- a-InGaZnO4 (cooling rate 270 K/ps), O atom (bonded to 2 In and 2 Zn; 3.56 Å from the defect) at interstitial H (charge -1; as a hydroxyl; nearest metals Ga at 2.5 Å, In at 2.7 Å, Zn at 3.0 Å, In at 3.4 Å and In at 3.5 Å): HSE06 on r2SCAN geometries (remark: such values missed their lab check; a learned potential made the glass; it may ionize in a larger cell; metals trap two of the electrons, and in HSE06 such forms are almost never as stable as charge +1) C_Q(¹⁷O) 2.18 MHz
- α-cristobalite SiO2(101) surface with 4.9 single silanol groups per nm², C atom (in C8H23HfN4; bonded to 2 H, N and C; one of 2 alike) of the adsorbed product of the step O-Hf(NEtMe)3* + Me2NNH2 → O-Hf(NEtMe)2(NHNMe2)* + HNEtMe (earlier: Hf(NEtMe)4 binds at O-H and loses NEtMe as HNEtMe), surface concentration Γ = 0.61 nm⁻²: r2SCAN+rVV10 (remark: the product may have lower forms) shortest C-H bond distance 1.09 Å, maximum C–H bond length 1.10 Å, carbon–nitrogen bond length 1.46 Å, internuclear distance of the carbon-carbon bond 1.53 Å, height relative to the topmost heavy atom of the surface before adsorption 2.0 Å